Computed values

Calculations on B at a vacancy trap on the Sc sublattice of cubic AlSc (Pm-3m) (B adjacent to 4 Al and 3 Sc) with DFT-r2SCAN yield a B vibrational energy ħω (lowest of three modes, frozen host lattice) of 36 meV, an intermediate ħω of the three localized B modes in a rigid host lattice of 36 meV and a vibrational quantum hν of B in a rigid host (stiffest of three modes) of 53 meV.